Task: estimate the r²SCAN+U result for the LuTiO3(100) surface in Pnma, No. 62 (top layer 2 O, then Lu).
Answer: depth of empty surface states below the conduction band minimum 0.26 eV and azimuthally averaged tensile surface stress 1.2 N/m

Task: estimate the r²SCAN+U result for the MnAlCrO4(110) surface in Imma, No. 74 (top layer half a layer of Mn, then 2 O).
Answer: depth of empty surface states below the conduction band minimum 0.56 eV and azimuthally averaged tensile surface stress 1.5 N/m